Computed values

- InRh2Si2 [I4/mmm]: DFT-r2SCAN real relative permittivity (n² − k²) at 633 nm 4.0, Im(ε) at 633 nm 11
- C8H6EuNO8 [P-1]: r²SCAN+rVV10 per-atom electron population of the occupied Eu(4f) states 6.2, occupied Eu 4f band center relative to the valence band maximum -0.91 eV, per-atom electron population of the occupied C(2p) states 2.5, occupied C 2p band center relative to the valence band maximum -5.29 eV, per-atom electron population of the occupied O(2p) states 4.7, occupied O 2p band center relative to the valence band maximum -3.15 eV